Simulation summary

- gaseous Hf(NHMe)(NMe2)3, name: tris(dimethylamido)(methylamido)hafnium: r²SCAN-D4//ωB97X-D3(BJ) (remark: not checked against measurements; the ion is at best metastable) adiabatic electron affinity -0.57 eV, anion vertical electron detachment energy (VEDE) 0.41 eV
- gaseous SbMe(OSiMe3), name: methyl(trimethylsiloxo)antimony: ωB97M-V//ωB97X-D3(BJ) (remark: not checked against measurements) adiabatic electron affinity 1.15 eV
- gaseous MoCl(NCMe), name: (acetonitrile)chloromolybdenum: PBE0-D3(BJ)//ωB97X-D3(BJ) (remark: not checked against measurements; a ground state's spin is unsure; the ion may have a lower form) adiabatic electron affinity (rearranged anion) 1.52 eV
- gaseous As(OiPr)2, name: diisopropoxoarsenic: ωB97M-V//ωB97X-D3(BJ) (remark: not checked against measurements) adiabatic electron affinity 1.03 eV